First-principles data

[rev-vdW-DF2] *HN(CH3)2 → *N(CH3)2 + *H on the Co/Si-terminated CoSi2(110) facet (remark: this method missed its lab check): reaction barrier measured from the adsorbed reactant = 1.07 eV, TS energy vs. gas-phase reactant = -0.18 eV
[RPBE//rev-vdW-DF2] reaction CO* → C* + O* on Si-terminated Mo3Si(110) precovered with 3.0 CO per nm², cell cross-section 1.35 nm^2: reaction barrier measured from the adsorbed reactant = 2.04 eV, reverse reaction barrier with respect to separately adsorbed products = 1.25 eV, transition-state destabilisation relative to the clean surface, both energies referenced to the gas (positive = less stable) = -0.20 eV
[RPBE//rev-vdW-DF2] the reaction SiH3SiH2SiH2* → SiH3SiH2* + SiH2* on Si/Ti-terminated Ti5Si3(0001) (remark: the program warned about an electronic state; an adsorbate has partly split; only an estimate, as no saddle converged): reaction barrier measured from the adsorbed reactant = 0.88 eV
[optB88-vdW//rev-vdW-DF2] Rh(100): cyclo[CH(O)CHCHCHCH]* → cyclo[CCHCH(O)CHCH]* + H* (remark: the same calculation in rev-vdW-DF2 missed its lab check): reaction barrier measured from the adsorbed reactant = 1.00 eV
[RPBE//rev-vdW-DF2] MoO2I2(a) → MoO2I(a) + I(a) on the Mo(110) surface with a preadsorbed zinc density of 14.3 atoms/nm², cell cross-section 1.12 nm^2 (remark: an adsorbed state may be short-lived; it may split as it lands; the top lies below the separated reactants or products): reaction barrier measured from the adsorbed reactant = -0.02 eV
[rev-vdW-DF2] the reaction CH3CH2OH* → CH3CHOH* + H* on Ru(0001) precovered with 0.6 cymene per nm², 1.59 nm² cell, cymene: p-cymene (remark: this method missed its lab check on clean surfaces' barriers): reaction barrier measured from the adsorbed reactant = 0.64 eV, reverse reaction barrier with respect to separately adsorbed products = 0.78 eV
[RPBE//rev-vdW-DF2] surface reaction cyclo[C(CH3)(SiH2)CHCHCHCH]* → (MeCp)* + SiH2* over Si-terminated HfSi(210), axis setting b < c < a: reaction barrier measured from the adsorbed reactant = 0.02 eV
[RPBE//rev-vdW-DF2] Al(C2H5)3* → Al(C2H5)2* + C2H5* on Al-terminated Al3Ta(110) with 17.2 preadsorbed Al atoms/nm², cell cross-section 1.4 nm^2 (remark: the surface itself rearranges; the reactant is unbound in this method, so this means little): reaction barrier measured from the adsorbed reactant = 0.22 eV
[r2SCAN+rVV10//rev-vdW-DF2] splitting of H2* into 2 H* on RhAl(110) terminated by both Al and Rh, with I precoverage of 4.9 per nm², cell cross-section 1.01 nm^2 (remark: the same calculation in rev-vdW-DF2 missed its lab check on clean surfaces' barriers): reaction barrier measured from the adsorbed reactant = 0.02 eV, reverse reaction barrier with respect to separately adsorbed products = 0.68 eV, TS energy vs. gas-phase reactant = -0.25 eV, transition-state destabilisation relative to the clean surface, both energies referenced to the gas (positive = less stable) = 0.47 eV
[RPBE//rev-vdW-DF2] the reaction CH2NC* → CH2* + CN* on Si/Ti-terminated C54-TiSi2(131) (axes a < b < c): reaction barrier measured from the adsorbed reactant = 1.20 eV
[optB88-vdW//rev-vdW-DF2] reaction Ni(PF3)* → Ni* + PF3* on Ni-terminated δ-Ni2Si(100) (axes b < a < c) precovered with 8.6 SiCl per nm², cell cross-section 1.05 nm^2 (remark: the same calculation in rev-vdW-DF2 missed its lab check on clean surfaces' barriers; the layer rearranges into a higher form than its reference, and a lower one may exist; the layer has a lower arrangement that the search missed): reaction barrier measured from the adsorbed reactant = 0.26 eV
[RPBE//rev-vdW-DF2] the reaction Al(CH3CH(CH2)CH3)* → Al* + CH3CH(CH2)CH3* on Al/Cu-terminated θ-CuAl2(101): reaction barrier measured from the adsorbed reactant = 0.97 eV